Computed values

Compound; Symmetry; System; Functional; Remark; Result
SrSnSO6; P312, #149; -; HSE06; without LO-TO splitting; highest zone-center phonon frequency 766 cm⁻¹
BaCu; R-3m, #166; -; r²SCAN; -; volume 35.8 Å³ per atom
In2GaAlP4; Pm, #6; uniaxial ε_[010] = -3%, ε_⊥ = 0; vdW-DF-cx; -; calculated smallest direct gap 0.953 eV
ZnAg2SiTe4; I-42m, #121; -; r²SCAN; -; "lowest optical phonon at the zone centre (negative if imaginary) 36.15 cm⁻¹; mean lattice thermal conductivity at 300 K 1.470 W/(m K); lattice thermal conductivity across the c axis at 300 K 1.623 W/(m K); lattice thermal conductivity along the c axis at 300 K 1.165 W/(m K); mean lattice thermal conductivity at 300 K with a single isotope of each element 1.501 W/(m K)"
TaRu2; P-6m2; -; WC; -; density of states within about 0.2 eV of the Fermi level 1.016 states/eV per atom
Hf2CrN; P-3m1, #164; -; rMGGAC; -; "density of states within about 0.4 eV of the Fermi level 0.480 states/eV per atom; largest spin moment on one atom 2.928 μB"
Ba4PoTe3; Pm-3m, #221; (001) biaxial strain, ε = +1.6%; PBEsol; -; static dielectric constant 13.8
InAlAsBi; Pmmn, #59; -; r2SCAN-L; doubtful: it includes the strain energy of another functional's geometry; formation energy -0.04 eV per atom
FrAlS2; C2/c, #15; in the unit cell of FrGaS2; r²SCAN; -; "lowest optical phonon at the zone centre (negative if imaginary) 29.38 cm⁻¹; mean electronic relative permittivity 3.325; long-wavelength refractive index (mean over directions) 1.824"
CdHgTe2; P-4m2, #115; SL with (m, n) = (3, 3); HSE06; -; calculated band gap 0.63 eV
Si5C; P-6m2, #187; ε_[1-100] = -2%, uniaxial; PBEsol; -; "density of states within about 0.4 eV of the Fermi level 0.161 states/eV per atom; energy relative to the unstrained cell 2.617 meV/atom; uniaxial stress, positive in tension -2.662 GPa"
FeNiP; P-62m, #189; -; AM05+SOC; -; net magnetic moment 0.42 μB per atom
Hf2Ru6B; Fm-3m, #225; -; SevenNet-0 (machine-learned potential); -; "shear modulus (Hill average) 53.10 GPa; Young's modulus (Hill average) 148.2 GPa; elastic constant C11 305.8 GPa; elastic constant C12 201.6 GPa; elastic constant C44 53.77 GPa; Poisson's ratio (Hill average) 0.396"
Ba3SrTa2Se9; P-3m1, #164; -; r2SCAN+D3(BJ)-ATM; -; volume 30.8 Å³ per atom
NH4I; Imm2; on the lattice of NH4At; PBEsol; without LO-TO splitting; highest zone-center phonon frequency 3281 cm⁻¹
Cu2MnTiS2Se2; Fmm2, #42; -; HSE06; not the ground state; volume 21.3 Å³ per atom
Mg3NBi; Pm-3m; -; HSE06; -; calculated band gap 1.27 eV
LuAg2In; Fm-3m, #225; in the unit cell of ScAg2In; HSE06; -; calculated band gap 0.00 eV
Zn4GaAl; Pmmm, #47; -; LDA; doubtful: it includes the strain energy of another functional's geometry; formation energy 0.04 eV per atom
Sr2PtO4; Imma, #74; -; LDA; -; calculated band gap 0.85 eV
Sc4Al3GaO12; P-1, #2; -; DD-RSH-CAM; -; calculated smallest direct gap 8.551 eV
magnesium metastannate (MgSnO3); R32, #155; -; mBJ; -; calculated smallest direct gap 4.020 eV
Zn3Cd3Se2Te4; P3m1; -; PET-MAD-S 1.6 (machine-learned potential); without LO-TO splitting; highest zone-center phonon frequency 219 cm⁻¹
Mg2Sc2Co; I4/mmm, #139; -; SOGGA11; -; volume 21.6 Å³ per atom